{"formula": "monolayer MoSe2", "case": "etch step Cl2(g) → Cl (held as an anion, near the surface but with no covalent bond to it) + Cl (on 1 Se) (Cl2 breaking its Cl-Cl bond), A = 1.51 nm² per surface cell", "xc": "r²SCAN+rVV10", "remark": "not checked against measurements", "E_ads of the reactant prior to reaction (more negative = stronger binding) [eV]": -0.29, "energy change from the separated reactants to the product [eV]": 0.52}
{"formula": "amorphous SiOCN with 11% H (modelled as Si40O40N18C10H14)", "case": "one NH3 molecule", "xc": "r²SCAN+rVV10", "remark": "not checked against measurements; the glass is a bond-switching model", "median permeation activation energy EP (5 cells, maximum along the most favorable pathway through the glass, measured from the free gas) [eV]": 0.39, "E_perm incl. ZPE (top of easiest path through the glass vs. free gas, median of 5 cells) [eV]": 0.51, "energy barrier for diffusion along the easiest path through the glass (highest point minus lowest-energy site, median of 5 supercells) [eV]": 1.16, "zero-point-corrected migration barrier (maximum along the most favorable pathway through the glass, referenced to the deepest site, median of 5 simulation cells) [eV]": 1.20}
{"formula": "amorphous InGaZnO4 with 6.9 OH per nm²", "case": "O atom (bonded to 2 H, and to Ga of the surface; donating an H bond to O) of intact adsorbed H2O, coverage 0.86 per nm²", "xc": "r²SCAN ΔSCF on r²SCAN+rVV10 geometries", "remark": "its lab check passed, but had no case like this; one small patch, and a learned potential made the glass; the surface is metastable, as it has a lower form", "O 1s core ionization energy (relative to the vacuum level of the surface with no adsorbate, calibrated using one experimental peak) [eV]": 537.72, "O 1s chemical shift referenced to the substrate's own O 1s line [eV]": 3.18, "O 1s CLS in the initial-state approximation, relative to the substrate peak [eV]": 1.26, "ΔBE_final(O 1s) vs. substrate peak [eV]": 1.92}
{"formula": "4H-silicon carbide", "case": "Co interstitial (Co_i), spin magnetic moments of 2 and 1 μB in charge states +1 and 0, respectively, metastable in charge state 0", "xc": "r²SCAN + one-dimensional multiphonon theory with HSE06 coupling", "remark": "one charge is never the lowest (negative U); one vibration describes it poorly; such values missed their lab check badly, and real capture can be far faster", "direct multiphonon-emission cross section for valence-band hole capture at 300 K, q = 0 [cm²]": 1e-19}
{"formula": "H incorporated interstitially just under the mixed Al–Ni termination of NiAl(110)", "case": "least strongly bound atom of the H adlayer (10.0 nm⁻², 7 per cell), lowest-energy site at a depth of up to 2.15 Å, other adatoms remaining on the surface", "xc": "rev-vdW-DF2", "signed vertical distance of H above the clean slab's top atoms [Å]": -2.10, "distance between H and the closest Ni atom [Å]": 1.60, "minimum separation between this H and the remaining H adatoms [Å]": 3.76, "Bader effective charge of H [e]": -0.61}
{"formula": "gas-phase reaction S(NMe2) → S + NMe2", "xc": "PBE0-D3(BJ)", "remark": "not checked against measurements", "ΔH_diss(298 K) of the bond [kJ mol⁻¹]": 317.3, "reaction entropy at 298 K and 1 bar [J/(mol K)]": 133}
{"formula": "gas-phase dissociation GeF4(NHMe2)⁺ (in loosely held pieces) → GeF3(NHMe2) + F⁺", "xc": "ωB97M-V//ωB97X-D3(BJ)", "remark": "not checked against measurements", "dissociation energy D_0 [eV]": 13.79}
{"formula": "the gas-phase reaction HfCpCl3 + HOSiH2OSiH2OH → Hf(OSiH2OSiH2OH)Cl3 + CpH", "case": "path: direct proton transfer from the second OH; second reactant: a molecular model of a pair of neighbouring silanols; surface modeled: silica", "xc": "transition-state theory with Eckart tunneling on r²SCAN-D4//ωB97X-D3(BJ)", "remark": "not checked against measurements", "decadic logarithm of the reaction rate constant in cm³ per molecule per second at 100 °C in the high-pressure limit": -19.1, "decadic logarithm of the reaction rate constant in cm³ per molecule per second at 200 °C in the high-pressure limit": -18.9, "decadic logarithm of the reaction rate constant in cm³ per molecule per second at 300 °C in the high-pressure limit": -18.7, "decadic logarithm of the reaction rate constant in cm³ per molecule per second at 400 °C in the high-pressure limit": -18.5}
{"formula": "AlH2(CH2CHCH2)(ads) → AlH2(ads) + CH2CHCH2(ads) on mixed-terminated (Al/Co) CoAl(110)", "xc": "rev-vdW-DF2", "remark": "this method puts whole depositions too far uphill", "energy change of the surface reaction, each species adsorbed on its own [eV]": -0.23}
{"formula": "V_O in a-In-Zn-O (In:Zn = 1:2)", "xc": "HISS", "remark": "a learned potential made the glass; not checked against measurements; leaves out sites that trap nothing; some of its traps are shallow in r2SCAN, and may ionise in a larger cell", "standard deviation over sites of the Fermi level at which charge states +2 and 0 have equal formation energy [eV]": 0.40, "site-to-site standard deviation of the +2/0 thermodynamic transition level, allowing any energy-lowering hop in each charge state [eV]": 0.32, "inter-site standard deviation of the ε(+2/0) transition level, same-site charge states [eV]": 0.47}
{"formula": "dangling bond of N3≡Ga• type near the SiO2 interface with both polar faces of GaN", "case": "0.7 Å into the GaN from interface 1, the Ga face, (0001), of GaN against SiO2, total charge 0, reaction: Ga• + H2O → Ga-OH + H", "xc": "r²SCAN+rVV10", "remark": "one path at one site in one model; the released atom ends up bonded, not free; more than one step, with one saddle converged; not checked against measurements", "transition-state energy relative to the isolated neutral dangling bond and gas-phase H2O [eV]": -0.02}
{"formula": "Si(100)-p(2×2) (clean, buckled dimers)", "case": "Ta atom (in Cl4Ta; bonded to 4 Cl, and to Si of the surface) of reacted TaCl5 (split into Cl4Ta (on Si) and Cl (on Si)), adsorbed at an areal density of 0.85/nm²", "xc": "r²SCAN on r²SCAN+rVV10 geometries", "remark": "other products may be lower", "Q_Bader of Ta (ground state) [e]": 1.88}
{"formula": "ionizing electron–C2F3 collision producing CF2 + CF⁺ + 2e in the gas phase", "case": "parent molecule: trifluorovinyl radical", "xc": "ωB97M-V//ωB97X-D3(BJ)", "remark": "not checked against measurements", "thermochemical onset at 0 K [eV]": 11.77}
{"formula": "isolated Ru atom on free-standing monolayer h-BN with a four-atom hole (one N and its 3 neighbours) passivated by one H on each of its 6 rim atoms", "xc": "RPBE on r²SCAN+rVV10 geometries", "remark": "not checked against measurements; assumes that the spin changes freely", "through-sheet diffusion barrier from where the atom lands [eV]": 0.75}
{"formula": "CH2C dissociation into CH2 and atomic C on the Al-terminated (001) surface of θ-CuAl2", "xc": "rev-vdW-DF2", "stretched C–C distance of the dissociating bond in the transition state [Å]": 2.33, "abs(ν_imag) at the TS, rigid slab [cm-1]": 312, "net adsorbate charge at the transition state from Bader analysis [e]": -3.10, "zero-point vibrational energy correction to the forward reaction barrier [eV]": -0.08}
{"formula": "organosilica glass (SiCOH) with Si:CH3 = 3:1 (model composition Si30C10O55H30)", "case": "one HCl molecule, one amorphous cell, at its Si13O13 ring bottleneck, nearest atom 1.07 Å from the center in the gas-free matrix, minimum penetrant–matrix distance H–O 1.76 Å", "xc": "transition-state theory on r²SCAN+rVV10", "remark": "not checked against measurements; the glass is a bond-switching model; one of the path's saddles is unconfirmed, so the barrier may be too low; the top is approximate, as no saddle converged; uncertain by an order of magnitude or more; a real film may be far more permeable", "log_10 of the 200 °C dilute-gas permeability through that cell, expressed in mol s⁻¹ m⁻¹ Pa⁻¹": -18.2, "log_10 of the 400 °C dilute-gas permeability through that cell, expressed in mol s⁻¹ m⁻¹ Pa⁻¹": -17.2}
{"formula": "gas-phase reaction Ti(NMe2)3(NEt2) → Ti(NMe2)2(NEt2) + NMe2", "xc": "a collision-limit estimate on CCSD(T)//PBE0-D3(BJ)", "remark": "not checked against measurements", "log10 of the upper-bound first-order rate constant (s⁻¹) in the high-pressure limit at 200 °C": -19.0, "log10 of the upper-bound first-order rate constant (s⁻¹) in the high-pressure limit at 300 °C": -12.2, "log10 of the upper-bound first-order rate constant (s⁻¹) in the high-pressure limit at 400 °C": -7.5}
{"formula": "H atom transfer from adsorbed CHNH to the Si-terminated (112) surface of tetragonal MoSi2, leaving CNH*", "xc": "RPBE//rev-vdW-DF2", "Ea from the adsorbed reactant [eV]": 1.09}
{"formula": "tetragonal (P42/nmc) ZrO2 with Tm on 12.5% of the cation sites and compensating vacancies on 3.12% of the O sites", "case": "stress-free, one quasi-random Zr28Tm4O62 cell", "xc": "r²SCAN+rVV10", "remark": "this method missed its lab check", "mean static relative permittivity at constant strain": 33.1, "smallest eigenvalue of the static εr tensor at zero strain change": 24.5, "intermediate principal static dielectric constant at constant strain": 36.5, "ε_max^S (static, largest principal value)": 38.2}
{"formula": "monoclinic HfO2", "sg": "P21/c", "case": "V on Hf's site, charge +1, no free-carrier scattering, 1e20 defects/cm³, axes a < b < c", "xc": "HSE06 (partly with r²SCAN force constants) + T-matrix and Boltzmann transport", "remark": "the same calculation in r2SCAN missed its lab check on dopants that give free carriers; the defect's scattering is probably a little low; the host's anharmonic force constants fit less well than usual", "a-axis phonon thermal conductivity at 300 K [W/m-K]": 9.84, "κL along b at 300 K [W/m-K]": 10.4, "lattice contribution to the thermal conductivity normal to both the a and b axes at 300 K [W/m-K]": 8.72}
{"formula": "Y interstitial in hydrogenated amorphous silicon nitride (a-SiN:H, 20 at.% H)", "case": "charge state +1, EF at midgap, averaged over the lowest-energy site of each cell", "xc": "r²SCAN+rVV10 on r²SCAN geometries", "remark": "not checked against measurements; the glass is a bond-switching model", "dissolution energy relative to bulk Y [eV]": -2.48, "insertion energy relative to an isolated Y atom [eV]": -6.82}
{"formula": "gas-phase dissociation n-C6H14 → nBu + C2H5", "case": "parent molecule: hexane", "xc": "B2GP-PLYP-D3(BJ)//ωB97X-D3(BJ)", "remark": "not checked against measurements", "bond dissociation energy (BDE) at 0 K [eV]": 3.62}
{"formula": "rutile stannic oxide", "sg": "No. 136", "case": "defect pair of a substitutional Al impurity at the Sn site and a vacancy on the O sublattice (Al_Sn–V_O), charge +2, spin 1/2, about Cs symmetry, nucleus: Sn with 6 O at 2.04 to 2.10 Å, 4.91 Å from the atom with the most spin, mean of 2 alike", "xc": "HSE06", "remark": "the isotropic part lacks core polarization", "isotropic component of the tin-119 hyperfine tensor [MHz]": 11.2, "¹¹⁹Sn dipolar hyperfine coupling T (A∥ = a_iso + 2T) [MHz]": -0.47}
{"formula": "a-In-Zn-O (In:Zn = 5:1) containing an H_i defect", "case": "structure 7, 174 atoms per cell", "xc": "r²SCAN + transition-state theory", "remark": "a learned potential made the glass; the activation energy is too high, to judge by measurements", "Arrhenius Ea of defect diffusivity D, charge +1, 100–400 °C [eV]": 1.08, "log10 of the frequency factor D0 for diffusion in cm²/s, charge +1, 100–400 °C": -2.6}